DFT results

non-crystalline InGaZnO$_{4}$, Zn atom (bonded to 4 O; to 3 O without the defect; 2.28 Å from the defect) at interstitial H (charge -1; as a hydroxyl; nearest metals Zn at 2.3 Å, Zn at 2.5 Å, Ga at 2.6 Å, Zn at 2.6 Å and Ga at 2.7 Å) by r2SCAN (remark: not checked against measurements; a learned potential made the glass; metals trap two of the electrons, and in HSE06 such forms are almost never as stable as charge +1; without the cell's charged background, about 0.2 eV higher per unit of positive charge; with the core hole its sign may differ) → initial-state Zn 1s binding-energy shift (relative to its element's mean in the defect-free film) -0.44 eV, initial-state Zn 1s binding-energy shift (relative to the same atom without the defect) -1.25 eV